Calculated properties

Calculations on the gas-phase reaction SiMe(OH)3 → Si(OH)3 + Me with CCSD(T)//PBE0-D3(BJ) yield a bond strength as the dissociation enthalpy at T = 298 K of 405.5 kJ/mol.
With PBE0-D3(BJ), we obtain for the gas-phase reaction MgCp(hmds) → MgCp + hmds (hmds: bis(trimethylsilyl)amido) (remark: not checked against measurements) a bond strength as the dissociation enthalpy at T = 298 K of 381.9 kJ/mol and a reaction entropy at 298 K and 1 bar of 180 J/(mol K).
Calculations on the gas-phase reaction AsH2(NiPr2) → AsH2 + NiPr2 with CCSD(T)//PBE0-D3(BJ) (remark: not checked against measurements) yield a bond strength as the dissociation enthalpy at T = 298 K of 214.7 kJ/mol.
Calculations on the gas-phase reaction NbCl5(OMe2) → NbCl5 + Me2O with r2SCAN-D4//PBE0-D3(BJ) (remark: not checked against measurements) yield a bond strength as the dissociation enthalpy at T = 298 K of 68.5 kJ/mol.
Calculations on the gas-phase reaction InMe3(CO) → InMe3 + CO with PBE0-D3(BJ) (remark: this method missed its lab check) yield a bond strength as the dissociation enthalpy at T = 298 K of 17.1 kJ/mol and a reaction entropy at 298 K and 1 bar of 124 J/(mol K).
Calculations on the gas-phase reaction YCl3(CO) → YCl3 + CO with r2SCAN-D4//PBE0-D3(BJ) (remark: not checked against measurements) yield a bond strength as the dissociation enthalpy at T = 298 K of 61.0 kJ/mol.
With ωB97M-V//PBE0-D3(BJ), we obtain for the gas-phase reaction Ge(allyl)Me3 → GeMe3 + allyl (remark: not checked against measurements) a bond strength as the dissociation enthalpy at T = 298 K of 271.1 kJ/mol, a Gibbs energy change on reaction at 298 K and 1 bar of 222 kJ/mol, a Gibbs energy change on reaction at 500 K and 1 bar of 186 kJ/mol and a Gibbs energy change on reaction at 700 K and 1 bar of 151 kJ/mol.
With CCSD(T)//PBE0-D3(BJ), we obtain for the gas-phase reaction YCp3(CO) → YCp3 + CO (remark: not checked against measurements) a bond strength as the dissociation enthalpy at T = 298 K of 40.7 kJ/mol.